Calculated properties

GGA-PBEsol gives randomly distributed Co_Ru substitutional defects in Ru (space group P63/mmc, #194) (12.0 for every 100 sites of the host lattice, starting from ferromagnetic order) a shortest Co–Co distance of 2.54 Å, a shortest Co–Ru distance of 2.53 Å and a shortest Ru–Ru distance of 2.55 Å.